DFT results

The initial uptake of tetrakis(dimethylamido)zirconium with no inhibitor on bare Ru(0001) versus amorphous SiO2 with 4.1 OH per nm² (precursor at 10 Pa) was studied in transition-state theory on optB88-vdW//r2SCAN+rVV10 (no better than guessing on published processes) (remark: r2SCAN+rVV10 missed its lab check on sticking probabilities; first steps on ideal surfaces, not a film's selectivity; one patch of a glass that a learned potential made; the slab has a lower form; this approach missed its lab check on selectivity; uptake on Ru(0001) may be too high; uptake on SiO2 may be too high), where its base-10 logarithm of the uptake rate on Ru(0001) relative to SiO2 at 150 °C equals 0.0, its base-10 logarithm of the uptake rate on Ru(0001) relative to SiO2 at 250 °C equals 0.0 and its base-10 logarithm of the uptake rate on Ru(0001) relative to SiO2 at 350 °C equals 0.0.